{"formula": "an extra Ru atom in amorphous GeSe2", "case": "charge +1, Fermi level at mid-gap, mean over cells' lowest sites", "xc": "HSE06 on r2SCAN geometries", "remark": "not checked against measurements; a learned potential made the glass; the guest binds to a flaw of the glass in some cells; an electronic state is unsure", "solution energy (against a free Ru atom) [eV]": -5.64}
{"formula": "hydrogenated amorphous silicon, with 10% H (modelled as H12Si108)", "case": "one N2 molecule, at one cell's lowest site, centred 2.48 Å from the nearest atom of the undisturbed glass, closest contact N to H 2.52 Å", "xc": "PBE0-D3(BJ) on r2SCAN+rVV10 geometries", "remark": "not checked against measurements; a learned potential made the glass; for the intact gas, which may also react with the glass", "solution energy (from the free gas, negative if bound) [eV]": -0.19}
{"formula": "a-Si2N2O", "case": "one N2 molecule, at one cell's lowest site, centred 2.62 Å from the nearest atom of the undisturbed glass, closest contact N to N 2.71 Å", "xc": "r2SCAN on r2SCAN+rVV10 geometries", "remark": "not checked against measurements; a learned potential made the glass; for the intact gas, which may also react with the glass", "solution energy (from the free gas, negative if bound) [eV]": 0.59}
{"formula": "tantalum disilicide", "sg": "#180", "case": "Li_Si center, rich limits set by the pure elements or spontaneous vacancies, ignoring other compounds", "xc": "PBEsol on r2SCAN geometries", "remark": "not checked against measurements", "solution energy (Ta-rich, Li from bulk Li) [eV]": 0.19, "solution energy (Si-rich, Li from bulk Li) [eV]": 1.06}
{"formula": "porous OSG (SiCOH) with CH3/Si = 2/3 (Si27C18O45H54 cell)", "case": "one N2 molecule, at one cell's lowest site, centred 2.84 Å from the nearest atom of the undisturbed glass, closest contact N to H 2.73 Å", "xc": "r2SCAN+rVV10", "remark": "not checked against measurements; the glass is a bond-switching model", "solution energy (from the free gas, negative if bound) [eV]": -0.20, "zero-point correction to the solution energy [eV]": 0.02}
{"formula": "one additional Ga atom in an amorphous SiOₓ network with x = 1.5", "case": "charge +1, Fermi level at mid-gap, mean over cells' lowest sites", "xc": "r²SCAN", "remark": "not checked against measurements; the glass is a bond-switching model", "solution energy (against bulk Ga) [eV]": 1.74, "solution energy (against a free Ga atom) [eV]": -1.10}
{"formula": "a-HfO2", "case": "one H2O molecule, at one cell's lowest site, centred 2.08 Å from the nearest atom of the undisturbed glass, closest contact H to O 1.43 Å", "xc": "r2SCAN+rVV10", "remark": "not checked against measurements; a learned potential made the glass; bonds of the glass change; for the intact gas, which may also react with the glass", "solution energy (from the free gas, negative if bound) [eV]": -0.90, "zero-point correction to the solution energy [eV]": 0.10}
{"formula": "zinc interstitial in hydrogenated SiCN glass, 39 at.% hydrogen", "case": "charge 0, mean over cells' lowest sites", "xc": "r²SCAN", "remark": "not checked against measurements; the glass is a bond-switching model", "solution energy (against bulk Zn) [eV]": 0.72, "solution energy (against a free Zn atom) [eV]": -0.76}